Simulation summary

Within DFT (PBEsol), rhombohedral Mg2InGa3O8 [R-3m] is found to have a long-wavelength refractive index (mean over directions) of 1.962 and a birefringence (extraordinary less ordinary index) of 0.019.
Within hybrid DFT (HSE06), monoclinic tungsten diarsenide [C2/m] ((001) plane strained biaxially by -0.5%) is found to have a density of states within about 0.2 eV of the Fermi level of 0.206 states/eV per atom, an energy relative to the unstrained cell of 0.805 meV/atom and a mean in-plane stress, positive in tension of -1.725 GPa.